Within r²SCAN+rVV10 with HSE06 band edges, the Pt(111) (Fm3̄m)/GaSb(111)A (F4̄3m) interface, lattice match 3 (remark: this method failed a lab check: a barrier's change between two metals on one substrate) is found to have a φBn of 0.504 eV and a φBp of 0.111 eV.
the In(110) (I4/mmm)/Bi₂S₃(100) (Pnma) interface was studied in r²SCAN+rVV10 with HSE06 band edges (remark: this method failed a lab check: a barrier's change between two metals on one substrate), where its φBn equals -0.270 eV and its φBp equals 1.90 eV.
Fm-3m TiN(100) on P63mc BeO(10-10) was studied in r²SCAN+rVV10 with HSE06 band edges (remark: this method failed a lab check: a barrier's change between two metals on one substrate), where its φBn equals 4.41 eV and its φBp equals 5.19 eV.
Within r²SCAN with hybrid band edges, the SrZrO₃/4H-SiC interface (remark: a learned potential made the glass; this method failed a lab check: barrier for electrons) is found to have a conduction-edge offset (barrier for electrons) of -0.293 eV.
the Al(111)/Al₂O₃(112̄0) (corundum structure) interface was studied in r²SCAN+rVV10 with HSE06 band edges, where its φBn equals 2.72 eV. As measured, Al on Al2O3 has a Schottky barrier for electrons of 2 eV (passive or anodic film on its parent metal, in electrolyte, internal photoemission).
the interface between Ru₂Si and GaP(100) was studied in r²SCAN with HSE06 band edges (remark: this method failed a lab check: a barrier's change between two contacts on one III–V crystal; this method failed a lab check: a barrier's change between two nitrides or other such compounds on Si or Ge), where its φBn equals 1.30 eV and its φBp equals 0.937 eV.
Within r²SCAN+rVV10 with HSE06 band edges, the NdCd(100) (Pm3̄m)/NaCl(100) (Fm3̄m) interface (remark: this method failed a lab check: a barrier's change between two metals on one substrate; 4f levels left out) is found to have a φBn of 0.759 eV and a φBp of 5.93 eV.
P6/mmm TaB2(10-11) on P3121 Te(10-10) was studied in r²SCAN+rVV10 with HSE06 band edges (remark: this method failed a lab check: a barrier's change between two metals on one substrate), where its φBn equals 0.0231 eV and its φBp equals 0.389 eV.
the TiN(100)/monolayer phosphorene junction was studied in r²SCAN+rVV10 with HSE06 band edges (remark: this method failed a lab check: a barrier's change between two contacts, against spectra), where its φBn equals 0.180 eV and its φBp equals 1.34 eV.
Within r²SCAN with HSE06 band edges, the interface between HfC and ZnTe(001) (remark: this method failed a lab check: a barrier's change between two contacts on one III–V crystal; this method failed a lab check: a barrier's change between two nitrides or other such compounds on Si or Ge) is found to have a φBn of 0.755 eV and a φBp of 1.20 eV.
the V₈N(100) (P4₂/mnm)/Ge(100) (Fd3̄m) interface was studied in r²SCAN+rVV10 with HSE06 band edges (remark: this method failed a lab check: a barrier's change between two metals on one substrate), where its φBn equals 0.612 eV and its φBp equals 0.0585 eV.
Within r²SCAN with HSE06 band edges, the interface between LaGe and Si(110) is found to have a φBn of 0.465 eV and a φBp of 0.654 eV.